Relaxed structures from a DFT study of these cases:
- a C dangling bond (backed by three Si) with B in place of the C near the interface of Al2O3 on 4H-SiC(0001)
- a C dangling bond (backed by three Si) near the interface of Al2O3 on 4H-SiC(0001)

They can include metastable forms and reference structures, such as a clean host or a free molecule. Learned potentials proposed many of the starting structures, and made any amorphous part.

A periodic cell (Al50BC74H3O81Si75, charge +2), relaxed in r2SCAN:
284
Lattice="11.0974 0 0 -0.4268 11.0892 0 0.2194 0.2714 24.2736" pbc="T T T"
C 8.156 0.782 0.113
C 10.318 3.025 0.198
C 7.259 3.689 0.199
C 4.269 4.423 0.167
C 6.425 6.65 0.2
C 0.456 8.236 0.181
C 8.652 8.921 0.23
C 5.571 9.614 0.169
C 0.038 0.063 0.265
C 5.153 1.493 0.306
C 1.3 5.214 0.349
C 3.407 7.518 0.264
C 2.583 10.478 0.268
C 2.203 2.324 0.358
B 9.42 5.969 0.549
Si 6.47 0.245 0.799
Si 8.586 2.498 0.789
Si 5.579 3.231 0.841
Si 4.706 6.174 0.762
Si 6.871 8.382 0.783
Si 0.466 1.81 0.882
Si 7.615 5.385 0.873
Si 1.695 7.01 0.864
Si 3.918 9.201 0.9
Si 0.895 9.9 0.882
Si 8.983 10.689 0.861
Si 3.487 1.056 0.982
Si 2.654 4.028 1.003
Si 9.953 7.776 0.969
Si 10.768 4.634 1.06
C 6.455 0.284 2.718
C 8.586 2.508 2.716
C 5.585 3.254 2.745
C 4.717 6.214 2.699
C 6.893 8.425 2.702
C 3.46 1.047 2.823
C 0.48 1.785 2.771
C 2.604 4.012 2.842
C 7.718 5.458 2.78
C 1.737 6.955 2.766
C 9.873 7.697 2.834
C 3.878 9.194 2.772
C 0.905 9.917 2.768
C 9.009 10.656 2.751
C 10.708 4.723 2.886
Si 1.752 0.544 3.426
Si 9.856 1.291 3.396
Si 6.88 2.012 3.366
Si 3.905 2.772 3.443
Si 8.98 4.216 3.43
Si 5.996 4.98 3.388
Si 3.036 5.748 3.421
Si 8.147 7.193 3.394
Si 5.175 7.935 3.358
Si 2.18 8.681 3.412
Si 10.293 9.438 3.421
Si 7.303 10.148 3.376
Si 4.336 10.898 3.416
Si 0.912 3.486 3.472
Si 0.053 6.466 3.459
C 1.75 0.546 5.308
C 9.86 1.292 5.291
C 6.872 2.021 5.271
C 3.891 2.768 5.318
C 0.904 3.498 5.336
C 8.996 4.236 5.312
C 6.009 4.987 5.282
C 3.033 5.733 5.308
C 0.047 6.461 5.33
C 8.149 7.2 5.287
C 5.167 7.939 5.266
C 2.179 8.677 5.3
C 10.29 9.43 5.302
C 7.3 10.152 5.273
C 4.317 10.898 5.298
Si 6.45 0.295 5.918
Si 3.46 1.038 5.935
Si 0.468 1.772 5.947
Si 8.568 2.515 5.932
Si 5.604 3.261 5.926
Si 2.612 4.005 5.949
Si 7.718 5.48 5.926
Si 4.74 6.224 5.929
Si 9.855 7.701 5.93
Si 6.869 8.432 5.919
Si 3.89 9.17 5.926
Si 0.9 9.909 5.939
Si 9 10.656 5.922
Si 10.707 4.734 5.951
Si 1.753 6.957 5.951
C 6.443 0.292 7.799
C 3.461 1.04 7.811
C 0.476 1.772 7.823
C 8.568 2.515 7.816
C 5.607 3.266 7.808
C 2.612 3.998 7.826
C 10.713 4.731 7.827
C 7.73 5.483 7.804
C 4.744 6.219 7.814
C 1.755 6.946 7.829
C 9.86 7.703 7.803
C 6.868 8.432 7.804
C 3.885 9.17 7.816
C 0.905 9.9 7.817
C 9.003 10.656 7.803
Si 8.134 0.788 8.448
Si 5.172 1.537 8.435
Si 10.277 3 8.45
Si 8.57 8.931 8.447
Si 10.717 11.131 8.446
Si 2.188 2.273 8.459
Si 7.305 3.777 8.466
Si 4.322 4.494 8.452
Si 1.324 5.222 8.47
Si 9.432 5.987 8.453
Si 6.452 6.708 8.464
Si 3.459 7.448 8.464
Si 0.467 8.176 8.461
Si 5.591 9.66 8.465
Si 2.606 10.41 8.462
C 8.116 0.781 10.338
C 5.174 1.549 10.301
C 10.268 2.985 10.327
C 4.323 4.486 10.342
C 9.45 6.001 10.319
C 6.46 6.702 10.346
C 0.478 8.161 10.349
C 8.569 8.937 10.32
C 10.725 11.115 10.324
C 2.196 2.277 10.362
C 7.316 3.797 10.376
C 1.324 5.202 10.369
C 3.452 7.439 10.356
C 5.582 9.652 10.364
C 2.607 10.419 10.361
Si 0.475 1.758 10.918
Si 8.551 2.501 10.914
Si 5.618 3.262 10.941
Si 8.996 10.654 10.924
Si 6.405 0.289 10.991
Si 3.488 1.059 10.972
Si 2.621 3.998 10.963
Si 10.687 4.724 10.956
Si 4.76 6.214 10.963
Si 1.749 6.915 10.98
Si 9.856 7.719 10.976
Si 6.873 8.42 11.009
Si 3.877 9.159 10.972
Si 0.906 9.877 10.965
Si 7.783 5.539 11.05
H 0.507 1.713 12.391
O 10.572 4.679 12.537
H 4.73 6.191 12.452
O 6.178 0.338 12.615
O 3.63 1.146 12.643
O 8.427 2.448 12.569
O 5.6 3.193 12.607
O 2.767 4.014 12.638
O 1.83 6.868 12.638
O 9.743 7.899 12.623
O 6.906 8.291 12.605
O 3.757 9.251 12.619
O 0.887 9.678 12.605
O 9.071 10.74 12.554
O 7.996 5.711 12.676
Al 4.252 10.822 13.488
Al 3.995 2.896 13.584
Al 8.109 7.439 13.574
Al 9.355 4.12 13.682
Al 2.002 8.484 13.693
Al 10.176 9.437 13.708
Al 9.571 1.054 13.766
Al 6.903 2.374 13.77
Al 2.555 5.433 13.939
O 10.331 2.633 14.137
O 10.505 11.133 14.405
O 7.965 1.036 14.61
O 5.142 1.949 14.643
O 7.738 3.78 14.602
O 8.699 8.922 14.624
O 2.714 10.154 14.603
O 3.933 4.402 14.733
O 2.878 7.096 14.732
O 0.465 8.736 14.781
O 2.059 1.726 14.864
Al 1.118 11.1 14.87
O 1.262 4.576 14.961
Al 0.712 2.83 15.056
O 9.757 5.247 15.066
O 5.159 10.456 15.134
O 7.614 6.834 15.249
Al 7.928 5.15 15.743
Al 6.689 11.179 15.777
Al 0.137 5.516 15.981
Al 3.831 9.623 16.068
Al 8.15 8.388 16.227
Al 4.745 1.392 16.256
Al 4.446 4.414 16.417
Al 2.853 7.175 16.491
O 10.967 2.401 16.633
Al 0.384 8.622 16.605
O 0.602 10.698 16.608
O 0.99 6.896 16.657
O 6.238 4.401 16.753
O 4.542 8.013 16.818
O 6.404 1.382 16.898
O 2.32 8.895 16.857
O 7.372 10.018 16.904
O 3.48 11.131 17.03
O 4.06 2.795 17.138
O 9.71 8.458 17.156
O 8.873 5.067 17.337
O 3.262 5.549 17.272
Al 0.242 0.954 17.555
O 0.336 4.715 17.635
Al 6.859 2.957 17.672
Al 10.034 3.579 17.744
O 7.307 7.45 17.733
Al 1.928 10.463 17.853
O 8.534 2.614 18.068
Al 5.638 7.785 18.193
O 1.847 1.123 18.383
Al 1.869 5.194 18.396
Al 8.661 6.483 18.378
Al 3.278 2.143 18.576
O 0.579 9.087 18.616
O 9.677 11.227 18.555
Al 7.114 10.323 18.678
O 5.544 9.485 18.892
Al 9.898 9.087 18.959
O 10.621 2.634 19.24
O 2.376 3.584 19.208
O 6.18 3.463 19.344
Al 9.153 1.47 19.388
O 2.691 10.016 19.357
O 4.597 1.202 19.476
O 5.369 6.455 19.498
O 9.826 7.261 19.452
O 7.365 0.821 19.563
O 8.192 9.323 19.609
O 1.678 6.453 19.68
Al 4.306 10.485 19.655
O 8.155 5.514 19.799
Al 1.784 8.429 19.811
Al 6.488 5.115 19.924
Al 1.009 2.852 20.1
Al 5.943 2.043 20.424
O 3.38 8.129 20.594
O 1.515 1.381 21.049
Al 9.432 6.31 20.953
Al 4.429 6.884 21.017
O 10.208 9.695 20.982
O 9.62 1.166 21.2
O 0.661 4.194 21.186
Al 1.508 5.821 21.409
Al 8.503 9.2 21.39
O 4.504 10.341 21.43
Al 11.159 0.273 21.466
O 1.371 9.093 21.505
O 4.436 2.565 21.601
O 3.419 5.479 21.595
O 8.278 7.421 21.738
O 7.211 2.347 21.785
O 6.43 5.149 21.775
O 11.02 6.839 21.789
O 5.712 7.885 21.838
Al 3.029 9.332 22.012
O 7.262 10.366 21.968
Al 3.008 1.444 22.098
O 9.233 4.746 22.101
Al 8.256 0.948 22.36
Al 7.635 3.961 22.51
Al 6.865 6.791 22.547
Al -0.014 8.551 22.492
Al 5.744 9.602 22.467
Al 3.947 4.069 22.592
Al 10.837 4.211 22.726
O 2.749 10.964 23.033
O 0.365 0.327 23.138
O 3.508 8.057 23.128
O 9.347 9.171 23.129
O 2.611 2.808 23.174
O 1.252 5.232 23.224
H 5.348 1.763 23.485

A periodic cell (Al50BC74H3O81Si75, charge +1, net moment 1 μB), relaxed in HSE06:
284
Lattice="11.0974 0 0 -0.4268 11.0892 0 0.2194 0.2714 24.2736" pbc="T T T"
C 8.158 0.778 0.124
C 10.318 3.043 0.209
C 7.262 3.693 0.207
C 4.274 4.422 0.179
C 6.412 6.655 0.209
C 0.458 8.236 0.18
C 8.658 8.894 0.218
C 5.569 9.619 0.181
C 0.038 0.055 0.273
C 5.153 1.496 0.319
C 3.406 7.518 0.277
C 2.586 10.48 0.268
C 2.207 2.323 0.364
C 1.316 5.221 0.358
B 9.405 5.979 0.571
Si 6.463 0.252 0.814
Si 8.589 2.513 0.801
Si 4.693 6.183 0.769
Si 6.852 8.389 0.8
Si 0.461 1.822 0.884
Si 5.576 3.238 0.852
Si 7.6 5.402 0.879
Si 1.696 7.011 0.869
Si 3.906 9.204 0.908
Si 0.895 9.907 0.892
Si 8.988 10.711 0.891
Si 3.48 1.061 0.991
Si 2.645 4.036 1.004
Si 9.975 7.796 0.997
Si 10.782 4.666 1.07
C 6.458 0.287 2.727
C 8.59 2.512 2.722
C 4.719 6.216 2.704
C 6.895 8.429 2.708
C 3.463 1.05 2.832
C 0.482 1.786 2.773
C 5.589 3.257 2.752
C 2.608 4.014 2.847
C 7.72 5.462 2.784
C 1.739 6.961 2.77
C 9.878 7.702 2.846
C 3.881 9.199 2.779
C 0.909 9.919 2.776
C 9.011 10.656 2.762
C 10.714 4.728 2.897
Si 1.753 0.549 3.429
Si 9.86 1.3 3.403
Si 6.88 2.019 3.371
Si 3.904 2.779 3.445
Si 8.984 4.225 3.43
Si 5.997 4.985 3.392
Si 3.035 5.75 3.421
Si 8.147 7.196 3.4
Si 5.171 7.938 3.362
Si 2.182 8.683 3.418
Si 10.299 9.444 3.433
Si 7.299 10.152 3.385
Si 4.334 10.902 3.421
Si 0.913 3.492 3.473
Si 0.06 6.47 3.467
C 1.753 0.549 5.309
C 9.864 1.295 5.294
C 6.877 2.023 5.273
C 3.896 2.772 5.32
C 0.907 3.499 5.338
C 9 4.239 5.311
C 6.013 4.991 5.284
C 3.036 5.736 5.308
C 0.052 6.465 5.334
C 8.153 7.204 5.289
C 5.171 7.942 5.266
C 2.182 8.68 5.304
C 10.294 9.434 5.308
C 7.303 10.155 5.277
C 4.321 10.901 5.301
Si 6.454 0.299 5.918
Si 3.465 1.042 5.932
Si 0.475 1.775 5.945
Si 8.573 2.517 5.93
Si 5.608 3.264 5.923
Si 2.617 4.006 5.945
Si 10.713 4.735 5.948
Si 7.722 5.481 5.923
Si 4.744 6.225 5.926
Si 9.86 7.703 5.93
Si 6.872 8.434 5.918
Si 3.894 9.173 5.925
Si 0.907 9.912 5.939
Si 9.004 10.659 5.924
Si 1.759 6.958 5.95
C 6.446 0.296 7.797
C 3.464 1.044 7.809
C 0.48 1.775 7.821
C 8.571 2.519 7.813
C 5.612 3.27 7.805
C 2.615 4.003 7.824
C 10.716 4.735 7.824
C 7.734 5.487 7.8
C 4.747 6.224 7.81
C 1.758 6.949 7.828
C 9.863 7.707 7.802
C 6.87 8.436 7.801
C 3.888 9.175 7.815
C 0.909 9.904 7.816
C 9.005 10.66 7.802
Si 8.139 0.79 8.441
Si 5.177 1.54 8.425
Si 10.282 3.002 8.438
Si 4.328 4.497 8.441
Si 9.438 5.987 8.444
Si 8.575 8.932 8.438
Si 10.722 11.131 8.437
Si 2.193 2.276 8.451
Si 7.313 3.779 8.456
Si 1.328 5.224 8.463
Si 6.458 6.71 8.453
Si 3.464 7.45 8.455
Si 0.472 8.177 8.453
Si 5.596 9.662 8.458
Si 2.611 10.413 8.454
C 8.117 0.784 10.333
C 5.177 1.554 10.293
C 10.27 2.988 10.314
C 4.33 4.49 10.331
C 9.456 6.004 10.312
C 6.465 6.706 10.334
C 3.454 7.445 10.348
C 0.482 8.165 10.342
C 8.57 8.94 10.311
C 10.727 11.118 10.315
C 2.198 2.282 10.356
C 7.325 3.802 10.368
C 1.326 5.205 10.365
C 5.584 9.655 10.359
C 2.609 10.427 10.355
Si 0.473 1.763 10.899
Si 8.554 2.506 10.898
Si 5.625 3.269 10.916
Si 2.627 4.006 10.945
Si 10.684 4.727 10.942
Si 4.763 6.222 10.94
Si 0.906 9.883 10.95
Si 8.996 10.658 10.904
Si 6.401 0.294 10.976
Si 3.49 1.069 10.959
Si 7.785 5.549 11.033
Si 1.751 6.922 10.965
Si 9.855 7.726 10.957
Si 6.872 8.424 10.993
Si 3.875 9.167 10.953
H 0.497 1.716 12.373
H 4.734 6.197 12.43
O 10.567 4.663 12.523
O 9.076 10.738 12.536
O 6.172 0.341 12.603
O 3.638 1.164 12.635
O 8.438 2.445 12.559
O 5.621 3.198 12.587
O 2.788 4.022 12.624
O 1.837 6.876 12.626
O 9.745 7.905 12.608
O 6.908 8.293 12.59
O 3.749 9.258 12.604
O 0.888 9.686 12.592
O 7.993 5.723 12.659
Al 4.037 2.92 13.548
Al 8.109 7.432 13.548
Al 4.243 10.83 13.466
Al 9.564 1.044 13.746
Al 9.367 4.093 13.668
Al 2.014 8.49 13.664
Al 10.162 9.439 13.68
Al 6.911 2.371 13.751
Al 2.556 5.423 13.926
O 10.331 2.612 14.138
O 10.473 11.116 14.41
O 7.958 1.032 14.598
O 5.151 1.973 14.636
O 7.747 3.777 14.586
O 8.699 8.908 14.611
O 2.717 10.139 14.594
O 3.937 4.401 14.724
O 2.875 7.085 14.721
O 0.478 8.778 14.767
O 2.021 1.661 14.893
Al 1.086 11.038 14.866
O 1.271 4.544 14.954
Al 0.709 2.793 15.059
O 9.772 5.21 15.066
O 5.138 10.487 15.138
O 7.638 6.823 15.24
Al 7.962 5.142 15.722
Al 6.682 11.187 15.77
Al 0.152 5.485 15.973
Al 3.814 9.623 16.059
Al 4.74 1.376 16.234
Al 8.155 8.381 16.212
Al 4.44 4.392 16.409
Al 2.841 7.165 16.476
O 10.962 2.393 16.644
O 0.975 6.892 16.619
Al 0.38 8.62 16.586
O 0.582 10.671 16.62
O 6.226 4.38 16.754
O 4.528 8.016 16.819
O 2.306 8.883 16.848
O 6.397 1.38 16.894
O 7.365 10.017 16.889
O 3.467 11.126 17.027
O 4.048 2.774 17.13
O 9.71 8.461 17.147
O 8.873 5.064 17.333
O 3.252 5.538 17.263
Al 0.238 0.94 17.555
O 0.342 4.709 17.634
Al 6.852 2.951 17.677
Al 10.036 3.572 17.748
O 7.299 7.451 17.722
Al 1.92 10.443 17.852
O 8.53 2.619 18.077
Al 5.632 7.788 18.189
O 1.838 1.095 18.392
Al 1.875 5.172 18.405
Al 8.641 6.474 18.373
Al 3.271 2.114 18.567
O 0.576 9.073 18.632
O 9.668 11.231 18.553
Al 7.119 10.324 18.666
Al 9.894 9.066 18.945
O 5.55 9.485 18.891
O 2.369 3.556 19.206
O 10.617 2.636 19.251
O 2.706 9.984 19.338
Al 9.15 1.467 19.391
O 6.175 3.464 19.353
O 9.809 7.254 19.439
O 4.594 1.193 19.485
O 5.364 6.459 19.504
O 7.367 0.818 19.555
O 8.199 9.328 19.602
O 1.685 6.434 19.683
Al 4.308 10.475 19.663
O 8.143 5.519 19.799
Al 1.784 8.425 19.825
Al 6.48 5.118 19.936
Al 1.002 2.847 20.118
Al 5.932 2.049 20.435
O 3.365 8.116 20.62
Al 9.427 6.317 20.953
Al 4.427 6.883 21.035
O 10.198 9.686 21.016
O 1.505 1.38 21.075
O 9.614 1.156 21.202
O 0.659 4.192 21.198
Al 1.508 5.817 21.42
Al 8.489 9.202 21.385
O 4.496 10.33 21.435
Al 11.151 0.269 21.485
O 1.371 9.116 21.505
O 4.432 2.56 21.611
O 3.422 5.472 21.606
O 8.278 7.428 21.741
O 7.213 2.349 21.786
O 6.436 5.153 21.781
O 11.021 6.857 21.768
O 5.719 7.883 21.835
Al 3.025 9.329 22.035
O 7.251 10.365 21.97
Al 3.008 1.446 22.12
O 9.233 4.76 22.102
Al 8.252 0.945 22.37
Al 7.64 3.965 22.522
Al -0.01 8.564 22.492
Al 5.733 9.594 22.484
Al 3.945 4.066 22.615
Al 6.867 6.793 22.559
Al 10.837 4.236 22.744
O 2.748 10.968 23.049
O 3.531 8.072 23.145
O 0.322 0.269 23.155
O 2.616 2.807 23.19
O 1.237 5.256 23.231
O 9.314 9.16 23.159
H 5.35 1.768 23.499

A periodic cell (Al50BC74H3O81Si75), relaxed in HSE06:
284
Lattice="11.0974 0 0 -0.4268 11.0892 0 0.2194 0.2714 24.2736" pbc="T T T"
C 8.16 0.8 0.122
C 10.332 3.025 0.213
C 7.266 3.701 0.212
C 4.278 4.42 0.181
C 6.419 6.658 0.216
C 0.456 8.231 0.194
C 8.653 8.949 0.243
C 5.572 9.618 0.182
C 0.052 0.07 0.288
C 5.155 1.496 0.321
C 3.403 7.511 0.279
C 2.585 10.474 0.275
C 2.211 2.321 0.374
C 1.32 5.212 0.369
B 9.433 5.963 0.559
Si 6.472 0.254 0.806
Si 8.594 2.515 0.792
Si 5.583 3.24 0.849
Si 4.701 6.185 0.768
Si 6.879 8.393 0.788
Si 0.461 1.807 0.883
Si 7.622 5.409 0.874
Si 1.685 7.005 0.867
Si 3.908 9.2 0.905
Si 0.881 9.899 0.885
Si 8.985 10.695 0.852
Si 3.481 1.057 0.99
Si 2.645 4.035 1.005
Si 9.923 7.78 0.96
Si 10.765 4.655 1.058
C 6.461 0.287 2.725
C 8.592 2.514 2.722
C 4.721 6.215 2.707
C 6.896 8.43 2.708
C 3.465 1.048 2.833
C 0.486 1.789 2.779
C 5.592 3.257 2.754
C 7.721 5.463 2.785
C 1.739 6.959 2.773
C 9.874 7.701 2.837
C 3.882 9.196 2.779
C 0.909 9.917 2.777
C 9.014 10.662 2.752
C 2.612 4.013 2.851
C 10.718 4.722 2.898
Si 1.75 0.547 3.423
Si 9.862 1.296 3.393
Si 6.885 2.019 3.364
Si 3.905 2.778 3.44
Si 8.988 4.225 3.424
Si 6.002 4.986 3.386
Si 3.035 5.75 3.417
Si 8.151 7.197 3.393
Si 5.176 7.939 3.355
Si 2.179 8.681 3.411
Si 10.293 9.439 3.416
Si 7.309 10.153 3.373
Si 4.337 10.9 3.415
Si 0.911 3.492 3.47
Si 0.052 6.469 3.451
C 1.755 0.547 5.309
C 9.865 1.296 5.293
C 6.878 2.023 5.272
C 3.897 2.77 5.321
C 0.909 3.499 5.341
C 9 4.239 5.312
C 6.013 4.99 5.284
C 3.037 5.735 5.308
C 0.051 6.465 5.329
C 8.153 7.204 5.289
C 5.172 7.941 5.266
C 2.183 8.679 5.303
C 10.294 9.433 5.302
C 7.305 10.155 5.274
C 4.322 10.899 5.3
Si 6.456 0.298 5.911
Si 3.466 1.041 5.927
Si 0.475 1.774 5.939
Si 8.575 2.517 5.924
Si 5.61 3.263 5.918
Si 2.617 4.005 5.941
Si 10.714 4.736 5.941
Si 7.724 5.481 5.918
Si 4.745 6.225 5.921
Si 1.758 6.958 5.943
Si 9.861 7.704 5.922
Si 6.874 8.434 5.912
Si 3.894 9.172 5.92
Si 0.905 9.91 5.931
Si 9.007 10.659 5.916
C 6.446 0.295 7.796
C 3.464 1.043 7.808
C 0.48 1.774 7.821
C 8.571 2.518 7.812
C 5.613 3.269 7.805
C 2.616 4.002 7.824
C 10.716 4.735 7.823
C 7.734 5.487 7.8
C 4.748 6.224 7.811
C 1.758 6.949 7.826
C 9.863 7.706 7.799
C 6.871 8.436 7.8
C 3.889 9.174 7.814
C 0.909 9.903 7.814
C 9.006 10.659 7.8
Si 8.14 0.789 8.437
Si 5.178 1.539 8.422
Si 2.193 2.275 8.447
Si 10.282 3.001 8.434
Si 4.329 4.496 8.438
Si 9.438 5.987 8.44
Si 6.459 6.71 8.45
Si 0.472 8.176 8.448
Si 8.576 8.932 8.434
Si 10.722 11.13 8.433
Si 7.314 3.778 8.453
Si 1.329 5.223 8.459
Si 3.464 7.45 8.451
Si 5.596 9.661 8.454
Si 2.61 10.412 8.45
C 8.117 0.783 10.332
C 5.177 1.553 10.293
C 10.27 2.987 10.313
C 4.33 4.489 10.331
C 9.456 6.004 10.311
C 6.465 6.706 10.333
C 3.454 7.444 10.348
C 0.481 8.164 10.341
C 8.571 8.939 10.31
C 10.727 11.117 10.315
C 2.198 2.282 10.356
C 7.325 3.801 10.368
C 1.327 5.205 10.365
C 5.584 9.655 10.359
C 2.609 10.426 10.355
Si 0.473 1.763 10.896
Si 8.554 2.505 10.896
Si 5.625 3.268 10.915
Si 2.627 4.005 10.944
Si 10.684 4.727 10.939
Si 4.763 6.222 10.938
Si 0.906 9.882 10.949
Si 8.996 10.657 10.902
Si 6.401 0.294 10.974
Si 3.49 1.069 10.957
Si 7.786 5.548 11.031
Si 1.751 6.922 10.964
Si 9.855 7.726 10.956
Si 6.873 8.423 10.991
Si 3.876 9.167 10.952
H 0.496 1.717 12.371
H 4.735 6.196 12.428
O 10.567 4.662 12.521
O 9.072 10.737 12.535
O 6.172 0.342 12.603
O 3.637 1.164 12.634
O 8.436 2.442 12.558
O 5.62 3.197 12.588
O 2.788 4.023 12.625
O 1.835 6.877 12.627
O 9.744 7.904 12.609
O 6.91 8.29 12.589
O 3.751 9.259 12.604
O 0.886 9.683 12.592
O 7.994 5.72 12.658
Al 4.035 2.918 13.548
Al 4.243 10.83 13.468
Al 8.109 7.431 13.55
Al 9.56 1.044 13.744
Al 9.364 4.096 13.666
Al 2.01 8.491 13.668
Al 10.159 9.438 13.683
Al 6.91 2.37 13.752
Al 2.553 5.421 13.93
O 10.328 2.613 14.135
O 10.468 11.117 14.408
O 7.955 1.031 14.599
O 5.145 1.967 14.636
O 7.745 3.778 14.586
O 8.698 8.905 14.615
O 2.717 10.137 14.593
O 3.934 4.398 14.728
O 2.872 7.083 14.723
O 0.476 8.787 14.774
O 2.013 1.657 14.89
Al 1.079 11.031 14.873
O 1.267 4.543 14.955
Al 0.704 2.791 15.06
O 9.772 5.212 15.062
O 5.141 10.48 15.135
O 7.635 6.821 15.239
Al 7.962 5.141 15.727
Al 6.68 11.187 15.776
Al 0.148 5.484 15.979
Al 3.815 9.621 16.061
Al 4.737 1.381 16.24
Al 8.153 8.382 16.221
Al 4.438 4.393 16.416
Al 2.836 7.166 16.48
O 10.955 2.396 16.642
O 0.97 6.894 16.615
Al 0.371 8.622 16.602
O 0.575 10.673 16.623
O 6.224 4.376 16.756
O 4.525 8.012 16.823
O 2.305 8.885 16.844
O 6.396 1.386 16.892
O 7.362 10.017 16.892
O 3.465 11.126 17.02
O 4.043 2.775 17.135
O 9.704 8.457 17.159
O 8.882 5.076 17.33
O 3.247 5.538 17.265
Al 0.232 0.947 17.563
O 0.346 4.709 17.637
Al 6.846 2.95 17.693
O 7.292 7.449 17.721
Al 10.035 3.576 17.755
Al 1.918 10.444 17.853
O 8.527 2.632 18.086
Al 5.628 7.787 18.201
O 1.841 1.096 18.379
Al 1.875 5.172 18.418
Al 8.644 6.484 18.379
O 9.654 11.235 18.542
Al 3.269 2.115 18.578
O 0.579 9.067 18.624
Al 7.123 10.319 18.677
O 5.544 9.488 18.887
Al 9.898 9.077 18.984
O 10.624 2.628 19.243
O 2.366 3.557 19.209
O 2.7 9.99 19.34
Al 9.146 1.466 19.398
O 6.163 3.469 19.359
O 9.815 7.252 19.446
O 7.368 0.818 19.546
O 4.596 1.192 19.48
O 5.36 6.462 19.513
O 8.189 9.316 19.614
O 1.684 6.433 19.69
Al 4.306 10.472 19.672
O 8.142 5.516 19.792
Al 1.778 8.426 19.837
Al 6.479 5.124 19.949
Al 1 2.849 20.128
Al 5.915 2.058 20.452
O 3.368 8.122 20.616
Al 9.426 6.315 20.963
O 10.205 9.709 20.959
O 1.513 1.378 21.053
Al 4.423 6.889 21.057
O 9.612 1.163 21.204
O 0.653 4.192 21.202
Al 1.501 5.816 21.436
Al 8.511 9.208 21.413
O 4.499 10.326 21.436
Al 11.149 0.271 21.5
O 1.364 9.1 21.517
O 4.419 2.556 21.61
O 3.419 5.47 21.608
O 8.27 7.425 21.731
O 7.207 2.354 21.782
O 6.438 5.157 21.784
O 11.019 6.852 21.77
O 5.719 7.886 21.842
Al 3.021 9.327 22.047
O 7.254 10.373 21.968
Al 2.985 1.441 22.135
O 9.234 4.755 22.099
Al 8.251 0.953 22.382
Al 7.64 3.968 22.533
Al -0.009 8.545 22.532
Al 5.742 9.6 22.489
Al 3.938 4.064 22.625
Al 6.87 6.799 22.57
Al 10.836 4.229 22.761
O 2.76 10.962 23.05
O 0.392 0.341 23.15
O 3.524 8.053 23.14
O 9.354 9.175 23.125
O 2.613 2.809 23.194
O 1.238 5.253 23.235
H 5.349 1.768 23.502
